Within LAK on r2SCAN geometries, an O atom (bonded to 2 In and 1 Zn; 2.58 Å from the defect) at an O vacancy holding one H (charge -1; as H on metal; the missing O was bonded to 1 In, 1 Ga and 1 Zn; nearest metals Ga at 1.7 Å, Zn at 1.9 Å, Zn at 2.9 Å, In at 3.2 Å and In at 3.6 Å) in InGaZnO$_{4}$ in a low-density amorphous state at 5.24 g/cm³ (remark: such values missed their lab check; a learned potential made the glass; it may ionize in a larger cell; metals trap two of the electrons, and in HSE06 such forms are almost never as stable as charge +1; the sign means little, as η is near 1) is found to have a quadrupole coupling C_Q of ¹⁷O of -4.42 MHz.
gaseous ZrMeCl (name: chloro(methyl)zirconium) was studied in CCSD(T)//ωB97X-D3(BJ) (remark: not checked against measurements; a ground state's spin is unsure; not a one-electron transition, so may not be a spectrum's first strong band), where its vertical ionization energy equals 6.92 eV.
gaseous Mg(CF3)2 was studied in PBE0-D3(BJ), where its Mg-C distance (centre to ligand) equals 2.140 Å, its intrinsic atomic orbital charge on the central Mg equals 1.41 e and its Bader charge on the central Mg equals 1.61 e.
Within rev-vdW-DF2, TaF$_{2}$(ads) on Al$_{3}$Ta(110) with Al termination (remark: this method missed its lab check) is found to have a formation energy (against Ta(s), HF(g) and H2(g)) of -2.05 eV.
gaseous SiCl2 (name: silicon dichloride) was studied in ωB97M-V//ωB97X-D3(BJ), where its change in the cation's energy on relaxing from the neutral's geometry equals -0.46 eV and its change in the anion's energy on relaxing from the neutral's geometry equals -0.27 eV.
h-BN-like bulk AlN (layers kept flat) with 8.33 cat.% La filling consecutive basal planes one at a time (Al$_{44}$La$_{4}$N$_{48}$ supercell, zero stress) was studied in LDA (remark: not checked against measurements), where its energy relative to the wurtzite phase equals 262.6 meV per formula unit.
Within LAK on r2SCAN geometries, an O atom (neighbours Ga at 1.81 Å (which has 4 O), Ga at 1.96 Å (5 O), Ga at 2.07 Å (4 O); 2.69 Å from the defect) at interstitial H (charge -1; as H on metal; nearest metals Ga at 1.5 Å, Ga at 2.9 Å, Ga at 2.9 Å, Ga at 3.0 Å and Ga at 3.3 Å) in a-Ga$_{2}$O$_{3}$ (remark: such values missed their lab check; a learned potential made the glass; usually not the lowest form at this charge) is found to have a quadrupole coupling C_Q of ¹⁷O of -5.66 MHz and a field-gradient asymmetry η of 0.78.
An ordered monolayer of the carboxylic acid C3H6O2 (R-COOH → RCOO* + ½ H2, R = ethyl) on bare Cu(111) substrate (Γ = 4.55 molecules nm⁻², 1/cell) was studied in rev-vdW-DF2, where its mean number of bonds to the surface equals 2 per molecule and its mean bond length from the molecule's O to the surface's Cu equals 2.00 Å.
Within optB88-vdW//r2SCAN+rVV10, the reaction [C2H5O]* + HfCl4 → Cl* + [C2H5O]HfCl3 at a full inhibitor layer of ethanol (bound by EtOH + OH* → C2H5O* + H2O; 5.4 per nm²) on amorphous Al$_{2}$O$_{3}$ with 7.2×10¹⁴ OH/cm² (1.11 nm² surface unit cell) (remark: not checked against measurements; from a constrained structure, not a true saddle; one patch of a glass that a learned potential made; the slab has a lower form) is found to have a transition-state energy (relative to the separated reactants) of -0.53 eV and an activation barrier (from the adsorbed state) of 0.44 eV.
gaseous InMeBr⁻ (singlet, anion of: bromo(methyl)indium) was studied in ωB97X-D3(BJ), where its In-C distance equals 2.263 Å, its In-Br distance equals 2.722 Å and its Br-In-C angle equals 92 degrees.
The etch step (*O)3Hf(OH) + HF(g) → (*O)3HfF + H2O(g) (HF replacing OH; Hf in place of the reacting Si atom) on OH-terminated SiO$_{2}$(101) (α-cristobalite, single silanols, 4.9 OH nm⁻²) (1.63 nm² supercell) was studied in RPBE//r2SCAN+rVV10 (remark: r2SCAN+rVV10 missed its lab check on barriers; a barrierless path may exist; a higher saddle may lie on the way; the saddle covers only a later part of the step; the saddle covers only part of the step), where its reverse barrier (from the adsorbed products) equals 0.14 eV.
The reaction PH2* + H* → PH* + H2(g) (elimination from an adsorbed fragment; the group's H leaves with the other site's H, and its P atom bonds to that site) at the two atoms of one dimer (Si-PH2 and Si-H) on otherwise H-covered Si(001)-2×1 (2.36 nm² cell) was studied in transition-state theory on RPBE//r2SCAN+rVV10 (remark: not checked against measurements; a spin crossing wasn't calculated), where its log10 of the rate constant of crossing the barrier in s⁻¹ (400 °C) equals -2.5, its log10 of the rate constant of crossing the barrier in s⁻¹ (600 °C) equals 1.4, its log10 of the rate constant of crossing the barrier in s⁻¹ (800 °C) equals 3.8 and its log10 of the rate constant of crossing the barrier in s⁻¹ (1000 °C) equals 5.5.
Si in place of one Mo atom 4.6 Å below the Si-terminated hexagonal MoSi2(10-11) surface was studied in BEEF-vdW on rescaled rev-vdW-DF2 geometries (remark: the same calculation in rev-vdW-DF2 missed its lab check on pure metals), where its substitution energy (Si taken from solid Si, Mo returned to solid Mo) equals 4.25 eV.
Within a collision-limit estimate on PBE0-D3(BJ), the gas-phase reaction SiMe3(OMe) → SiMe2(OMe) + Me (remark: not checked against measurements) is found to have a log10 of an upper bound on the high-pressure rate constant in s⁻¹ (200 °C) of -22.6, a log10 of an upper bound on the high-pressure rate constant in s⁻¹ (300 °C) of -15.3 and a log10 of an upper bound on the high-pressure rate constant in s⁻¹ (400 °C) of -10.3.
Within HISS, N on O's site with added H near the interface of amorphous HfO2 on amorphous InGaZn4O7 (0.5 Å into the amorphous InGaZn4O7 from interface 1) (remark: one site in one model; a metastable level in HSE06; the passivant doesn't stay bonded at the defect; its depth differs with its charge; the same calculation in HSE06 missed its lab check) is found to have a transition level above valence band of amorphous InGaZn4O7 (+1/0) of 1.94 eV.
the Al_Zr substitutional defect in the TiN(001)/m-ZrO$_{2}$(010)/TiN(001) heterostructure (interface 1, 2.4 Å from the electrode's outermost plane, site bonded to 1 N and 6 O, 9.2×10¹³ /cm²) was studied in HSE06 (remark: one site in one model; a hybrid's energy for a metal is a doubtful reference; not checked against measurements), where its formation energy at the electrode's Fermi level (against fcc Al and hcp Zr) equals 2.38 eV.
Within PW6B95-D3(BJ)//ωB97X-D3(BJ), the product complex of the gas-phase protolysis Ru(EtCp)2 + N2H4 → Ru(NH2NH)(EtCp) + EtCpH (singlet; EtCpH: 1-ethylcyclopentadiene) (remark: not checked against measurements) is found to have an enthalpy at 298 K relative to the separated reactants of 132.5 kJ/mol.
Within ωB97X-D3(BJ), gaseous Cu(acac)(NH3)⁺ (doublet, cation of: (acetylacetonato)(ammine)copper) is found to have a zero-point energy of 4.164 eV.
Within rev-vdW-DF2, SiI$_{2}$N(CH$_{3}$)$_{2}$* → N(CH$_{3}$)$_{2}$* + SiI$_{2}$* on Si-terminated Mo$_{3}$Si(110) is found to have a N-Si distance in the transition state (breaking bond) of 2.73 Å, a magnitude of the transition state's imaginary frequency (rigid slab) of 129 cm-1, a net Bader charge on the adsorbate in the transition state of -0.82 e and a zero-point correction to the forward barrier of -0.02 eV.
Within transition-state theory on optB88-vdW//r2SCAN+rVV10, the reaction Ru(tmm)(CO)3 → Ru(tmm)(CO)2* + CO (Ru(tmm)(CO)3 = tricarbonyl(trimethylenemethane)ruthenium) at a full inhibitor layer of trimethoxy(propyl)silane (bound by Si(nPr)(OMe)3 + H* → SiC5H13O2* + CH4O; 1.8 per nm²), less one molecule per cell, on O-covered TiN(111) (1 ML O in the sites the next N layer would occupy), 1/3 of the O carrying H (at a gas pressure of 10 Pa, in a 1.62 nm² simulation cell) (remark: not checked against measurements; a spectator ligand has slipped on or left its metal; from a constrained structure, not a true saddle; other bonds change too; the top may be a constrained point on the way into the layer; with estimated vibrations) is found to have a log10 of the rate constant of the reaction from the adsorbed state in s⁻¹ (250 °C) of -6.3.
the gas-phase reaction SnH3(NiPr2) → SnH3(NHiPr) + propene was studied in ωB97M(2)//PBE0-D3(BJ) (remark: not checked against measurements), where its reaction enthalpy at 298 K equals 64.6 kJ/mol.
substitutional Si (Ni site) at the (011) twin boundary of NiSi in the MnP structure (solute coverage 3.01 atoms/nm²) was studied in PBEsol + Landauer transport (remark: the same calculation in r2SCAN missed its lab check on pure metals' clean boundaries; may not be converged), where its specific resistance added to the clean boundary's equals 0.23 fΩ m², its specific resistance equals 2.01 fΩ m², its mean electron reflection probability equals 53.4 % and its Landauer conductance per area equals 0.2658 ×10¹⁵ S/m².
Germanium on the rhodium sublattice at the γ$_{us}$ configuration for (111) slip by 1/6[11$\bar{2}$] in Rh (Fm$\bar{3}$m, cubic) was studied in r²SCAN (remark: not checked against measurements), where its segregation energy (on the site nearest the fault plane, negative if bound) equals -0.146 eV and its change in the fault energy per 1% of sites (estimated for a dilute random solution) equals -9.5 mJ/m².
W on Ti's site in tetragonal SrTiO3 (I4/mcm) (charge +2, atom: O with 1 W at 1.91 Å, 1 Ti at 2.08 Å and 4 Sr at 2.72 to 2.92 Å, 1.9 Å from the defect) was studied in r²SCAN, where its Bader charge of O (ground state) equals -1.26 e and its change in the Bader charge of O (from the perfect crystal) equals 0.05 e.